DFT results

| compound | case | theory | remark | result |
|---|---|---|---|---|
| *SiCl3N(CH3)2 → *N(CH3)2 + *SiCl3 on the Si-terminated (111) facet of C54-TiSi2 | - | RPBE//rev-vdW-DF2 | only an estimate, as no saddle converged; the reactant is unbound in this method, so this means little | activation energy (Ea) relative to the adsorbed reactant state 1.64 eV |
| initially bare Cu(110), after adsorbing 16.7 Br per nm² | 0.72 nm² cell | r2SCAN+rVV10 | a rebuilt layer, which a real surface needn't reach | mean Bader charge per added bromine atom bonded to 3 Cu -0.44 e; mean length of the Br-Cu bonds formed by added Br with Cu coordination number 3 2.521 angstrom |
| a-Si3N4 slab terminated by NH2 (4.3 nm⁻²) and NH (4.3 nm⁻²) | inhibitor layer of butylamine (bound by BuNH2 → C4H11N*), slab cell with a surface area of 1.16 nm² | rev-vdW-DF2//r2SCAN+rVV10 | r2SCAN+rVV10 missed its lab check on layers' densities and losses; one patch of a glass that a learned potential made; sensitive to the site; the slab has a lower form | ΔE per molecule added, θ = 0 → 0.9 nm⁻² -0.95 eV |
| Zr(NEtMe)4 adsorbed on bare Ge(100), with buckled dimers (p(2×2)) | undissociated, 0.39 molecules/nm² | ωB97M-V//r2SCAN+rVV10 | the same calculation in r2SCAN+rVV10 missed its lab check | binding energy to the surface (negative if bound) -3.01 eV |